With r2SCAN meta-GGA, we obtain for the Σ25 (710)[001] symmetric tilt grain boundary in bcc Mo a minimum Mo-Mo distance of 2.56 Å.
Calculations on the (3 3 10) symmetric tilt boundary with tilt axis [11̄0] in C11b MoSi₂ with r2SCAN meta-GGA yield a minimum Mo-Mo distance of 2.95 Å, a smallest distance between an molybdenum atom and any silicon atom of 2.42 Å and a minimum Si-Si distance of 2.30 Å.
Calculations on the (404̄1) twin grain boundary in WC-structured MoP with r2SCAN meta-GGA yield a minimum Mo-Mo distance of 2.92 Å, a smallest distance between an molybdenum atom and any phosphorus atom of 2.34 Å and a minimum P-P distance of 2.14 Å.